First-principles data

PBEsol+DMFT run on β-TiBr3 [P6_3/mcm, no. 193], at 1 GPa finished: largest paramagnetic-state d-shell local moment at long times = 0.498 μB, largest instantaneous d-electron local moment = 1.447 μB, mass enhancement factor = 1.517
PBEsol+DMFT run on VS [Pnma, no. 62], +0.5% biaxial strain in the (001) plane finished: largest paramagnetic-state d-shell local moment at long times = 0.409 μB, largest instantaneous d-electron local moment = 1.886 μB, mass enhancement factor = 1.495
PBEsol+DMFT run on LaNiO3 [Imma, no. 74], +1.5% shear strain between [010] and [001] finished: largest paramagnetic-state d-shell local moment at long times = 0.542 μB, largest instantaneous d-electron local moment = 1.342 μB, mass enhancement factor = 2.632
PBEsol+DMFT run on BaSrCuO2Se [I4/mmm, no. 139], +0.5% biaxial strain in the (001) plane finished: largest paramagnetic-state d-shell local moment at long times = 0.015 μB, largest instantaneous d-electron local moment = 0.325 μB, mass enhancement factor = 1.001
PBEsol+DMFT run on PdNi2Ga [P4/mmm] finished: largest paramagnetic-state d-shell local moment at long times = 0.268 μB, largest instantaneous d-electron local moment = 1.020 μB, mass enhancement factor = 1.984
PBEsol+DMFT run on BaV2PdO8 [P-3, no. 147], +1% biaxial strain in the (11-20) plane finished: largest paramagnetic-state d-shell local moment at long times = 0.000 μB, largest instantaneous d-electron local moment = 1.107 μB
PBEsol+DMFT run on TaCo2B4 [Immm] finished: largest paramagnetic-state d-shell local moment at long times = 0.097 μB, largest instantaneous d-electron local moment = 1.416 μB, mass enhancement factor = 1.232
PBEsol+DMFT run on Ba2MnCo3Sb4 [C222] finished: largest paramagnetic-state d-shell local moment at long times = 3.166 μB, largest instantaneous d-electron local moment = 3.380 μB
PBEsol+DMFT run on Fe2Pd4CuPt [Cmmm], at 8 GPa finished: largest paramagnetic-state d-shell local moment at long times = 2.953 μB, largest instantaneous d-electron local moment = 3.064 μB
PBEsol+DMFT run on TiRu4Pt [F-43m, no. 216] finished: largest paramagnetic-state d-shell local moment at long times = 0.289 μB, largest instantaneous d-electron local moment = 1.594 μB, mass enhancement factor = 1.305
PBEsol+DMFT run on NbAu [Cmme, no. 67] finished: largest paramagnetic-state d-shell local moment at long times = 0.083 μB, largest instantaneous d-electron local moment = 1.736 μB, mass enhancement factor = 1.081
PBEsol+DMFT run on Mn7S3Te4 [Imm2, no. 44], on the lattice of Zn7S3Te4 finished: largest paramagnetic-state d-shell local moment at long times = 4.396 μB, largest instantaneous d-electron local moment = 4.451 μB